Compound  Space group  Functional  Remark  Excess enthalpy over a mechanical mixture of Fmm2 WGeSi and Fmm2 MoGeSi [meV atom⁻¹]
MoW2Ge3Si3  Amm2  N12  doubtful: it includes the strain energy of another functional's geometry  -2.014